Calculated properties

1. interstitial N atom in the vicinity of the SiO$_2$/Si$_3$N$_4$ interface, 5.9 Å deep in the amorphous Si$_3$N$_4$ measured from interface #1, number of Si bonds 3 for charge +1 e and 3 for charge -1 e: HISS (remark: one site in one model; the defect moves or rebonds away from this site; the same calculation in HSE06 missed its lab check) U_eff = E(q+1) + E(q−1) − 2E(q) at q = 0 0.75 eV
2. aqueous cleavage of the Si-O bond of Si(OH)3-OPO(OH)2 (a cluster model of phosphosilicate glass) by F⁻ with NH4⁺, with 3 extra water molecules treated explicitly, 1 mol L⁻¹ preassembled etchant, via an associative pathway: ωB97M-V/SMD//B3LYP-D4 (remark: this method missed its lab check) E$_{el}$(reactant complex) − E$_{el}$(separated reactants) -96.2 kJ/mol, ΔE$_{elec}$ of TS1 (Si-F formation) vs. separated reactants -73.1 kJ/mol, electronic energy of the adduct intermediate relative to the separated reactants -117.7 kJ/mol, TS2 electronic energy (Si-O bond breaks, vs. free reactants) -103.1 kJ/mol, E$_{el}$(product complex) − E$_{el}$(separated reactants) -117.8 kJ/mol
3. pristine Si(001)(2×1), band of the rock of GeH3 bonded to Si (mixed with the motion of the slab's own bonds; 2 modes per cell) at the reacting site after the step GeH4(g) → GeH3* + H* (at the two atoms of one dimer (bare Si and bare Sn)), simulation cell of 2.4 nm²: PBEsol (remark: not checked against measurements; the product may have lower forms; rough, from few k-points) infrared intensity per cell, sum of the two in-plane polarizations 11 km/mol
4. an antiparallel bilayer of GaSe-type InS on SnSe2 midway between AbC AccA and AbC BaaB stacking, sites lettered from the bottom, anions in capitals, strained to a common lattice: optB86b-vdW (remark: not checked against measurements; sensitive to the choice of valence shells) energy relative to AbC AccA stacking 18.64 meV per unit cell, interlayer separation measured between the facing planes of atoms 3.129 Å
5. gaseous Co(vtms)(CO)(NO), name: carbonyl(nitrosyl)(vinyltrimethylsilane)cobalt: ωB97M-V//ωB97X-D3(BJ) (remark: not checked against measurements; the double hybrid and the other functionals disagree; spin-contaminated) vertical electron affinity EA_v 0.63 eV, adiabatic electron affinity EA_ad 1.01 eV
6. amorphous In-Ga-Zn-O (In:Ga:Zn = 4:1:1), O atom (bonded to 4 In; 2.92 Å from the defect) at an O vacancy with one H 4.2 Å away (charge -1; as H on metal; the missing O was bonded to 1 In and 2 Ga; the metals nearest to the vacant site are Zn at 1.7 Å, In at 1.8 Å, In at 2.3 Å, In at 2.4 Å and Ga at 3.5 Å): r2SCAN (remark: such values missed their lab check; a learned potential made the glass; metals trap two of the electrons, and in HSE06 such forms are almost never as stable as charge +1) ¹⁷O quadrupole coupling constant (C_Q) 2.13 MHz, asymmetry parameter η of the electric field gradient tensor 0.68
7. rock-salt magnesium oxide, Zr replacing Mg, M$_{tot}$ = 1 μ_B at q = +1, M$_{tot}$ = 2 μ_B at q = 0: HISS (remark: the carrier changes its orbital on the way; from an extrapolated curve; such barriers missed their lab check, and real ones can be far lower) classical electron capture barrier at charge +1 from the configuration coordinate diagram 0.00 eV
8. β-phase PbF$_2$(111), reaction Pb* + 2 F* + NH3(g) → Pb vacancy + PbF2(NH3)(g) at a top Pb atom (originally bonded to 7 F), cell area 1.35 nm²: rev-vdW-DF2//r2SCAN+rVV10 (remark: not checked against measurements; the vacancy's form may be peculiar to r2SCAN+rVV10) overall reaction energy, normalized per atom removed 2.44 eV
9. hydroxylated α-cristobalite SiO$_2$(101) (single silanols, 4.9 OH/nm²), band of the rock of CH3 bonded to C (mixed with the rock of CH2 bonded to C and O; the highest in wavenumber of 3 such; 3 modes per cell) at the reacting site after the step O-H* + Hf(OEt)4 → O-Hf(OEt)3* + EtOH, simulation cell of 1.6 nm²: rev-vdW-DF2 (remark: such values missed their lab check in r2SCAN+rVV10; the product may have lower forms) intensity-weighted average harmonic wavenumber 1142 cm^-1
10. zinc-blende gallium phosphide, Au replacing Ga, charge +1, spin 3/2, about Td symmetry, nucleus: Au with 4 P at 2.42 Å, part of the defect and with the most spin: r2SCAN on HSE06 geometries (remark: the ground state is unsure) integrated spin magnetization in the atom's Voronoi volume 0.468 electrons
11. hexagonal titanium diboride [P6/mmm], Ir replacing B, rich limits from the elemental reference phases or the onset of spontaneous vacancy formation, neglecting secondary compound phases: RPBE on r2SCAN geometries (remark: not checked against measurements; may not be converged with the cell's size) heat of solution of bulk iridium at the Ti-rich limit 4.52 eV, heat of solution of bulk iridium at the B-rich limit 6.07 eV
12. C_i near the SiO$_2$/4H-SiC(11-20) interface, 0.7 Å into the amorphous SiO2 from interface 2, bonded to 1 C + 1 O at charge +2, bonded to 1 C + 1 O + 1 Si at charge -2: HSE06 (remark: one site in one model) integrated spin density in charge state -1 1 μ_B, shortest bond length of the C atom, to O, charge state -1 1.339 Å, q$_{IAO}$(C), charge state -1 -0.14 e, largest Hirshfeld atomic magnetic moment, on C, in charge state -1 0.47 μ_B
13. HfZrO4 [Pc], C on O's site next to Sr on Hf's site, polar orthorhombic phase, Hf and Zr in alternate (001) planes, charge -2, on the O site with 2 Hf at 2.12 to 2.24 Å and 2 Zr at 2.15 to 2.26 Å: r2SCAN Bader charge on a single Zr atom at 2.8 Å from the defect centre 2.55 e, Bader charge on a single O atom at 3.0 Å from the defect centre -1.35 e, Bader charge on a single O atom at 3.1 Å from the defect centre -1.32 e, O Bader charge (mean of 2 atoms, 3.2 Å from defect centre) -1.31 e, Bader charge on a single O atom at 3.3 Å from the defect centre -1.34 e, Bader charge on a single O atom at 3.7 Å from the defect centre -1.31 e
14. zinc-blende ZnSe, Si replacing Zn, N$_{defect}$ = 1e20 cm^-3, charge state +2, free-carrier scattering omitted: HSE06 (partly with r2SCAN force constants) + T-matrix and Boltzmann transport (remark: the same calculation in r2SCAN missed its lab check on dopants that give free carriers; the defect's scattering is probably a little low) κ$_{lat}$ at 300 K with the defect modeled as a pure force-constant perturbation 12.9 W/m·K
15. an O vacancy with added 2 F near the interface of amorphous HfO2 on amorphous Al2O3, 0.1 Å into the amorphous Al2O3 from interface 1: HISS (remark: one site in one model; a metastable level in HSE06; includes a wider rearrangement of the stack; its depth differs with its charge; the same calculation in HSE06 missed its lab check) (+1/0) charge transition level above the a-HfO$_2$ VBM 1.64 eV
16. chlorine impurity diffusion along the Σ7 [-111](321) STGB of FCC iridium: RPBE (remark: the same calculation in r2SCAN missed its lab check) Q along [-111] (formation + migration) 2.08 eV, Q along [1-45] (formation + migration) 2.33 eV, activation energy in the easiest direction minus the bulk value -0.89 eV, activation energy in the easiest direction minus the bulk value, plus the segregation energy -2.87 eV
17. ruthenium-containing Σ = 7 (321)[-111] symmetrical tilt boundary in face-centred cubic Rh, substitutional solute on the Rh site, 3.7 atoms nm⁻²: LAK + Landauer transport (remark: the same calculation in r2SCAN missed its lab check on pure metals' clean boundaries; may not be converged) ΔRA relative to the clean boundary 0.040 fΩ m², RA 0.535 fΩ m², R̄ 55.4 %, G/A (Landauer) 1.036 ×10¹⁵ S/m²
18. free-standing (111) slab of polar orthorhombic (Pca21) HfO$_2$ with 6 cation layers, P ∥ c, 1 × (OH⁻ at +P, H⁺ at −P), 2 La_Hf + 1 V_O per 45 Å² cell, dopants in the −P surface cation layer: r2SCAN+rVV10 (remark: not checked against measurements; includes a lasting rearrangement of the host; sensitive to the arrangement of H) vacuum-level offset of the doped film minus that of the undoped film (positively polarized surface relative to negatively polarized surface) 0.67 eV
19. amorphous In-Ga-Zn-O (In:Ga:Zn = 2:1:2), In atom (with a share of the trapped electrons; neighbours O at 2.09, 2.12, 2.19 and 2.22 Å; nearest metal In at 2.87 Å; 4.29 Å from the defect) at interstitial H (charge -1; as a hydroxyl; nearest metals Zn at 2.5 Å, In at 2.8 Å, In at 3.0 Å, In at 3.1 Å and Zn at 3.2 Å): HSE06 on r2SCAN geometries (remark: such values missed their lab check, which had only other elements; a learned potential made the glass; metals trap two of the electrons, and in HSE06 such forms are almost never as stable as charge +1) C_Q(¹¹⁵In) 128 MHz, asymmetry parameter η of the electric field gradient tensor 0.24
20. aminated m-HfO$_2$(001) bearing 3.8 μ-NH$_2$ and 3.8 μ-OH per nm², recoil ejection of Hf(NH2) from the surface, one trajectory at a recoil energy of 14.65 eV, collective outward-normal kick to Hf(NH$_2$) including bridging ligands, 5 Hf-O and 1 N-Hf surface bonds, Hf 2.15 Å below the highest atom, 1.06 nm² cell, 0 K, departing species defined as the kicked atoms and any ligands hanging on them, excluding any that split off: r2SCAN molecular dynamics (remark: may be off, as the trajectory didn't conserve energy well) local magnetic moment of the ejected fragment (atomic spheres) at 14.8 fs 0.00 μ_B, local magnetic moment of the ejected fragment (atomic spheres) at 29.8 fs 0.00 μ_B, local magnetic moment of the ejected fragment (atomic spheres) at 46.3 fs 0.00 μ_B, local magnetic moment of the ejected fragment (atomic spheres) at 65.8 fs 0.00 μ_B, local magnetic moment of the ejected fragment (atomic spheres) at 92.8 fs 0.00 μ_B, local magnetic moment of the ejected fragment (atomic spheres) at 128.8 fs 0.00 μ_B
21. bare amorphous Al2O3, surface O atom (bonded to 2 Al; 3.7 Å below the adsorbate-free surface's top heavy atom) beside reacted MeOH (split into CH3O (on Al) and H (on O)), coverage 0.90 per nm²: r2SCAN ΔSCF on r2SCAN+rVV10 geometries (remark: one small patch, and a learned potential made the glass; other products may be lower) E$_B$(O 1s) (adsorbate-free surface E$_{vac}$ = 0, calibrated to one experimental line) 535.54 eV, ΔBE(O 1s) vs. the substrate peak -1.33 eV, initial-state contribution to the substrate-referenced oxygen 1s binding-energy shift -1.27 eV, O 1s core-level shift from the substrate line (final-state part only) -0.06 eV
22. wurtzite gallium nitride, Ge replacing Ga paired with F replacing N, lowest-energy configuration for each charge state: DD-r2SCAN (remark: the pair may not be bound; not checked against measurements) charge-state transition level (+3/+1) referenced to the VBM 1.67 eV, d(E$_T$ − E$_V$)/dp, +3/+1 level -9 meV/GPa, d[E$_C$ − ε(+3/+1)]/dP 46 meV/GPa
23. reaction of Si(CH$_3$)$_3$(OH) with H$_2$O to form Si(CH$_3$)$_2$(OH)$_2$ and CH$_4$ in the gas phase: PBE0-D3(BJ)//ωB97X-D3(BJ) (remark: the same calculation in ωB97M-V missed its lab check on activation energies) enthalpy of the singlet transition state relative to the separated reactants at 298 K 167.8 kJ/mol
24. Pd(111) with adsorbed C$_2$H$_6$ and no other surface species or termination layer, molecular adsorption, coverage 0.95 nm⁻²: r2SCAN+rVV10 total Bader charge summed over the adsorbate atoms, net of nuclear charge 0.01 e, adsorbate-induced work function change -0.35 eV